DFT results

We ran r²SCAN on Sc₄P₂Se (No. 166) and found that its magnetic moment is 0.0 Bohr magnetons per atom.
When OsAlBiO₆ (No. 149) is calculated with r²SCAN, the magnetic moment is 0.0 Bohr magnetons per atom.
We ran r2SCAN+rVV10 on FeNiRb₂Se₄ (No. 70) and found that its magnetic moment is 0.2 Bohr magnetons per atom.
We ran r²SCAN on AlTi₂Si₂ (No. 127) and found that its magnetic moment is 0.2 Bohr magnetons per atom.